Calculated properties

Within HSE06 on r2SCAN geometries, an O atom (bonded to 4 Zn; 3.18 Å from the defect) at interstitial H (charge +1; as a hydroxyl; nearest metals Zn at 2.3 Å, Zn at 2.5 Å, Zn at 2.5 Å, Zn at 2.6 Å and Zn at 2.7 Å) in a-GaZnO (Ga:Zn = 1:5) (remark: such values missed their lab check; a learned potential made the glass) is found to have a ¹⁷O NMR quadrupolar coupling parameter C_Q of 2.31 MHz. Within PBEsol ΔSCF on r2SCAN+rVV10 geometries, a C atom (in C4H10Al; bonded to 3 H and C; one of 2 alike) of reacted AlEt3 (split into C4H10AlF (with F from the slab, on F) and C2H5 (on Si)) on F-terminated Si(100)-(2×1) (one F per dimer atom) (areal coverage of 0.85 per square nanometer) (remark: not checked against measurements; other products may be lower) is found to have an EB(C 1s) − EB(C 1s of C bonded to 3 H and C in gaseous AlEt3) of -0.30 eV. The reaction Mn(C2H5)* + Cl* + C2H6(g) → Mn(C2H5)2* + HCl(g) at a top Mn atom (originally bonded to 5 Cl) on MnCl2(10-14) (lateral cell area of 1.58 nm²) was studied in ωB97M-V//r2SCAN+rVV10 (remark: not checked against measurements; a state may be metastable), where its reaction energy of the ligand's uptake equals 2.73 eV. Within PBEsol ΔSCF on r2SCAN geometries, the vacancy–H complex (V_O–H_i) in rhombohedral perovskite lanthanum aluminate (charge +1, atom: Al with 5 O at 1.83 to 1.88 Å, 2.0 Å from the defect) (remark: such values missed their lab check, which had only other elements; the H fills the vacancy) is found to have a ΔEB(Al 2p) relative to the perfect crystal of 0.16 eV. Within harmonic transition-state theory on RPBE//rev-vdW-DF2, the reaction Ru(dmbd)(CO)3* → Ru(dmbd)(CO)2* + CO* on Ru(10-15) (dmbd: 2,3-dimethylbutadiene) (remark: an earlier saddle may be higher; it probably has a faster way to split) is found to have a log10(kf/s⁻¹) at 200 °C of 10.0, a log10(kf/s⁻¹) at 300 °C of 10.4, a log10(kf/s⁻¹) at 400 °C of 10.6 and a base-10 logarithm of the reactive sticking coefficient at 300 °C of 0.0. Substitutional Hf on the Ga site (HfGa) in luzonite-type Ga3AlAs4 (ordered phase of the alloy) was studied in HSE06 hybrid DFT (remark: this method missed its lab check), where its highest thermodynamically stable charge state equals 1 e and its lowest stable defect charge state equals 0.00 e. Within HISS, the Mg–P complex (MgSi–PC) in 4H-silicon carbide (on the quasi-cubic site of C and the quasi-cubic site of Si, net spin 2 μB at charge +1 and 1 μB at charge 0) (remark: the spin is unsure; such values missed their lab check) is found to have a vertical emission energy for recombination of a conduction band electron with the defect in charge state +1 of 2.49 eV, a vertical excitation energy from the defect level to the CBM, initial charge state 0 of 3.44 eV, a vertical optical emission energy, defect to valence band, charge 0 before capture of 0.24 eV and a vertical photoionization energy for hole emission from charge state +1 of 1.19 eV. Within HSE06 at r2SCAN's lattice, the La–Si complex (LaHf–SiHf) in HfSiO4 (hafnium silicate) (space group I4_1/amd, #141) (charge -2, C1 symmetry, atom: the defect's Si, with 3 O as neighbours) is found to have an ωE (stiffest axis, all other atoms clamped) of 499 1/cm. Within r2SCAN on HSE06 geometries, the Li–H complex (Li_Al–H_i) in wurtzite aluminum nitride (charge +1, spin 1, about Cs symmetry, nucleus: N with 3 Al at 1.85 to 1.86 Å and 1 Li at 1.90 Å, 3.37 Å from the atom with the most spin) (remark: the ground state is unsure) is found to have a CQ(¹⁴N) of -0.19 MHz and a N↑ − N↓ in the atom's Voronoi cell of 0.097 electrons. An In atom (neighbours O at 2.17, 2.20, 2.20, 2.23, 2.30 and 2.45 Å; nearest metal In at 3.03 Å) in amorphous In-Zn oxide (In:Zn = 1:1) (defect-free, quenched sample 5) was studied in LAK ΔSCF on r2SCAN geometries (remark: not checked against measurements; a learned potential made the glass), where its XPS chemical shift ΔEb of the In 3d level relative to its mean in the defect-free film equals 0.48 eV. The etch step (*Ge)(*Si)(*SiF)GeF + HF(g) → (*Ge)(*Si)GeF2 + *SiHF (HF breaking the Ge-Si dimer bond) on Si0.5Ge0.5(100)-(2×1), with one F on each dimer atom (at the Ge that starts bonded to F at 1.75, Si at 2.40, Si at 2.47 and Ge at 2.44 Å, whose 2.47 Å bond breaks, 1.22 nm² cell) was studied in r2SCAN+rVV10 (remark: its k-points omit Γ, so the gap may be too wide; one random arrangement of the alloy), where its HOMO level of the slab before the etch step (E_vac = 0) equals -7.05 eV and its LUMO level of the slab before the etch step (E_vac = 0) equals -5.64 eV. Within r2SCAN meta-GGA, an O atom (bonded to 2 In and 1 Ga; to 3 In and 1 Ga without the defect; 3.09 Å from the defect) at an O vacancy (charge +2; the missing O was bonded to 1 In and 2 Ga; nearest metals Ga at 1.8 Å, Ga at 2.3 Å, In at 2.5 Å, In at 3.1 Å and In at 3.4 Å) in a-InGaO (In:Ga = 1:1) (remark: such values missed their lab check; a learned potential made the glass) is found to have a ¹⁷O NMR quadrupolar coupling parameter C_Q of 4.74 MHz and an electric-field-gradient (EFG) asymmetry η of 0.55. A freestanding 1.03-nm-thick (100)-oriented thin film of Ta2Si (ditantalum silicide) (space group I4/mcm, #140) (10-layer slab, Si-terminated on both sides) was studied in PBEsol on rescaled r2SCAN geometries (remark: not checked against measurements), where its energy per atom relative to the bulk crystal at 0 K (excess atoms referenced to diamond-structure Si) equals 0.437 eV atom⁻¹ and its E_excess/A_nominal at 0 K (surplus atoms vs. diamond Si) equals 2.26 J/m^2. the oxygen-vacancy–nitrogen complex near the interface of Al2O3-capped cation-terminated In0.5Ga0.5As(001) (0.1 Å deep in In0.5Ga0.5As, from interface 1 at its cation-terminated top (001) face bordering Al2O3) was studied in HSE06 hybrid DFT (remark: one site in one model), where its net magnetic moment (spin only) in charge state +1 equals 0.00 μB, its N–Ga bond length, the shortest bond of the N atom, in charge state +1 equals 1.831 Å and its IAO partial charge on N (charge state +1) equals -0.88 e. interstitial O near the interface of amorphous HfO2 on monolayer WS2 (0.1 Å into the monolayer WS2 from interface 1, bonded to 1 S at charge 0, bonded to 1 H + 1 Hf at charge -2) was studied in TASK (remark: one site in one model; the defect moves or rebonds away from this site; the same calculation in HSE06 missed its lab check), where its CTL (0/-2) referenced to the VBM of single-layer WS2 equals 1.11 eV. a threefold-coordinated Si with two C and one O neighbours near the SiO2/3C-SiC(001) interface (0.8 Å into the 3C-SiC from interface 1, total charge 0, reaction: Si• + HF → Si-F + H) was studied in RPBE (remark: one path at one site in one model; the released atom ends up bonded, not free; not checked against measurements), where its formation energy of the initial state from the neutral dangling bond and gas-phase HF equals 0.14 eV and its TS energy referenced to the separated reactants, neutral dangling bond and gas-phase HF equals 1.86 eV. The etch step (*Ge)(*GeH)2GeCl + HF(g) → (*Ge)(*GeH)GeClF + *GeH2 (HF breaking the Ge-Ge chain bond) on Ge(110), with one H on each top Ge atom (1.36 nm² cell) was studied in HSE06-D3(BJ)//r2SCAN+rVV10 with a ωB97M-V cluster correction (remark: r2SCAN+rVV10 missed its lab check on barriers), where its ΔE‡ relative to the adsorbed reactants equals 2.66 eV, its E(TS) − E(separated reactants) equals 2.38 eV and its activation energy of the reverse reaction equals 1.42 eV. the TS of the ligand exchange SiHCl(CH3)2(g) + AlH3(g) → SiH2ClCH3(g) + AlH2(CH3)(g) (S = 0 pathway) was studied in ωB97X-D3(BJ), where its r(Al–C) for the bond being formed equals 2.11 Å and its MBO(Al···C) for the bond being formed equals 0.56. interstitial Ga in low-density vitreous SiO2 (ensemble mean over amorphous models, lowest-energy site in each) was studied in r2SCAN+rVV10 on r2SCAN geometries (remark: not checked against measurements; the glass is a bond-switching model), where its (0/+1) donor level above the valence band equals 4.61 eV. The Al–vacancy complex (AlZn–VZn) in InGaZnO4 (IGZO) (space group P2/m, #10) (cation-ordered structure, total magnetic moment 1 μB for q = 0 and 0 μB for q = -1) was studied in HSE06 hybrid DFT (remark: one charge is never the lowest (negative U); the carrier changes its orbital on the way; from an extrapolated curve; such barriers missed their lab check, and real ones can be far lower), where its classical hole trapping barrier from configuration-coordinate potential energy curves, defect charge -1 before capture equals 0.01 eV. Within r2SCAN ΔSCF on HSE06 geometries, an O atom (bonded to 3 Zr at 2.00 to 2.22 Å; 2.2 Å from the defect's centre; 5.2 Å into the amorphous Hf0.5Zr0.5O2 from the interface) at an O vacancy (charge -2; 5.6 Å into the amorphous Hf0.5Zr0.5O2 from the interface) in a stack of amorphous Hf0.5Zr0.5O2 on an amorphous SiO2 substrate (remark: atoms' shifts narrowly missed their lab check; one small model of the interface; includes a wider rearrangement of the stack) is found to have an O 1s core-level shift relative to the same atom in the defect-free structure of -0.52 eV. In_Hf near the a-HfO2/a-In3GaZn2O8 interface (8-coordinated site (all O) in amorphous HfO2, 0.7 Å away from interface 2) was studied in TASK (remark: one site in one model; includes a wider rearrangement of the stack; involves a charge at which the stack's own anions bond to each other; the same calculation in HSE06 missed its lab check), where its effective U for charge state 0 equals -0.27 eV. Within HSE06 hybrid DFT, the Hf–Zr complex (HfSi–ZrSi) in alpha-quartz silica (space group P3_221, #154) (ground-state configuration in each charge state) (remark: the pair may not be bound; not checked against measurements) is found to have a (0/+1) donor level above the valence band of 0.55 eV. Within r2SCAN meta-GGA, a freestanding 1.09-nm-thick (0001)-oriented thin film of TaSi2 (tantalum disilicide) (space group P6_222, #180) (5-monolayer film, J ∥ [10-10], 300 K) (remark: not checked against measurements) is found to have a Sharvin conductance per unit width of 8.17 G₀/nm, a ballistic conductance per unit area of 0.579 ×10¹⁵ S/m², a ballistic conductance per unit area normalised by its bulk value of 1.63 and a fraction of bulk conductivity at the same constant scattering time of 1.21. Within HSE06 ΔSCF on r2SCAN+rVV10 geometries, a Si atom (in a molecule with no bond to the surface; bonded to N and 3 C) of intact adsorbed SiMe3(NMe2) on hydroxylated (0001) surface of α-Al2O3 with a bridging OH density of 15.3 nm⁻² (areal coverage of 0.73 per square nanometer) (remark: its lab check passed, but had no case like this) is found to have a Si 2p3/2 binding energy (referenced to the vacuum level of the adsorbate-free surface, calibrated to one measured line) of 105.29 eV. Within harmonic transition-state theory on r2SCAN+rVV10//rev-vdW-DF2, the reaction SiH3CH3* → CH3* + SiH3* on Si-terminated PtSi(011) (axes b < a < c) precovered with 5.1 F per nm² (simulation cell of 1.58 nm² in the surface plane) (remark: the same calculation in rev-vdW-DF2 missed its lab check on clean surfaces' barriers) is found to have a log10 of the probability of reaction per impinging gas molecule at 300 °C, provided the layer does not block it of -19.7. Within r2SCAN-D4//ωB97X-D3(BJ), an intermediate of the gas-phase reaction Hf(CH3)2Cp2 + Si(OH)3(Si(OH)3) → Hf(Si(OH)3)(CH3)Cp2 + Si(OH)3(CH3) (singlet, whose only reacting bonds are the old Si-Si and the new Si-C; second reactant: a molecular model of an oxygen vacancy, which is an Si-Si bond; surface modeled: silica) (remark: not checked against measurements) is found to have a H − H(separated reactants) at 298 K of -79.1 kJ/mol. Within ωB97X-D3(BJ), gaseous SiH(CH2CH3)2(CH3) is found to have a dipole moment of 0.62 D. the product complex of the gas-phase reaction Hf(CH3O)(MeCp)2(CH3) + SiH(NH2)3 → HfH(CH3O)(MeCp)(CH3) + Si(NH2)3(cyclo[C(CH3)CHCHCHCH]) (singlet; second reactant: a molecular model of a hydride on nitride; surface modeled: silicon nitride) was studied in r2SCAN-D4//ωB97X-D3(BJ) (remark: not checked against measurements), where its H − H(separated reactants) at 298 K equals 75.7 kJ/mol. Intact adsorbed CO2 on HfO2(001) (monoclinic, clean surface) (areal coverage of 0.95 per square nanometer) was studied in r2SCAN on r2SCAN+rVV10 geometries (remark: the surface is metastable, as it has a lower form), where its E_vac(with adsorbate) − E_vac(without adsorbate) equals 0.15 eV. Within HSE06 (partly with r2SCAN force constants) + T-matrix and Boltzmann transport, substitutional Cd on the Si site (CdSi) in beta-silicon nitride (-2 charge state, excluding phonon scattering by free carriers, isotropic average) (remark: the same calculation in r2SCAN missed its lab check on dopants that give free carriers; the defect's scattering is probably a little low; rough, as it's largely extrapolated to long waves; this method makes the pure crystal's conductivity far too high) is found to have a κL at 300 K with 1 × 10²¹ defects/cm³ of 17.3 W m-1 K-1. Randomly placed Si vacancies in Ni3Si (space group Pm-3m) (5.8 per 100 lattice sites, or 23% of the Si sites, begun with parallel moments) was studied in LDA on PBEsol geometries, where its average local moment magnitude equals 0.08 μB and its largest absolute magnetic moment on any atom equals 0.44 μB.